Simulation summary

Within r2SCANh, Zn$_{12}$WMo$_{11}$O$_{48}$ in #5 is found to have a total magnetic moment per atom of 0.0 Bohr magnetons per atom.

Within the study of a defect (r2SCAN+rVV10, along one configuration coordinate), As on Se's site in Re3Se4Br in P21/c is found to have a HR factor of the defect of 4.3 and a RT width of the acceptor PL band of 0.18 eV.

Within r2SCAN, Ca$_2$GeO$_4$ in #227 is found to have a bulk elastic modulus of 139 GPa.

Within r2SCAN, Ag$_{16}$Cd$_7$NiSi$_8$O$_{32}$ in #5 (remark: the magnetic order is undecided) is found to have a total magnetic moment per atom of 0.0 Bohr magnetons per atom.

PbGeS$_2$ in #160 was studied in r2SCAN+rVV10, where its density equals 6.22 g/cm^3, its energy above the lowest-energy combination of other phases equals 120 meV/atom and its energy of cohesion equals 3.72 eV per atom.

Within r2SCAN, Zn$_2$Ni$_3$SbO$_8$ in #212 is found to have a bulk elastic modulus of 179 GPa.

Within r2SCAN, SrNi3 in R-3m is found to have an area-averaged γ of the equilibrium crystal shape (ECS) of 0.99 J/m², a proportion of the equilibrium particle surface occupied by the dominant facet type of 41 %, a flatness of the equilibrium crystal shape of 1.31, an elongation of the Wulff shape of 1, a sphericity Ψ of the equilibrium particle shape of 0.90 and an energy of formation of a 5 nm nanocrystal of 0.173 eV per atom.

Within r2SCAN+D4, Ag(C5H5N)(SCN) in P212121 is found to have a bulk elastic modulus of 11 GPa.